According to G0W0 from r2SCAN, LiTl(CN)4 (P-43m, no. 215) has a one-shot GW band gap adopted for the impact-ionization rate calculation of 8.13 eV, a G0W0 onset energy for rapid impact ionization by hot holes of 16.3 eV and a G0W0 electron lifetime at 15 eV above the CBM of 2.13 fs.
According to G0W0 from r2SCAN, Cs2NaSbCl6 double perovskite (Fm-3m, no. 225) has a one-shot GW band gap adopted for the impact-ionization rate calculation of 5.16 eV, a G0W0 onset energy for rapid impact ionization by hot holes of 8.5 eV and a G0W0 electron lifetime at 15 eV above the CBM of 1.47 fs.
At the G0W0 from r2SCAN level, BeB2C2 (Pmmn, no. 59) shows a one-shot GW band gap adopted for the impact-ionization rate calculation of 1.36 eV, a G0W0 onset energy for rapid impact ionization by hot holes of 5.4 eV and a G0W0 electron lifetime at 15 eV above the CBM of 1.22 fs.
According to G0W0 from r2SCAN, Cs2NaAsBr6 (Fm-3m) has a one-shot GW band gap adopted for the impact-ionization rate calculation of 4.16 eV, a G0W0 onset energy for rapid impact ionization by hot holes of 9.8 eV and a G0W0 electron lifetime at 15 eV above the CBM of 1.36 fs.